Computed values

* Bi2BrF5 (Pm): hybrid DFT (HSE06) calculated smallest valence-to-conduction band separation at the same k-point 4.95 eV
* CdSiP$_{2}$ (I-42d): r2SCAN+rVV10 calculated smallest valence-to-conduction band separation at the same k-point 1.53 eV; vs measured: smallest direct gap 2.65 eV (298 K)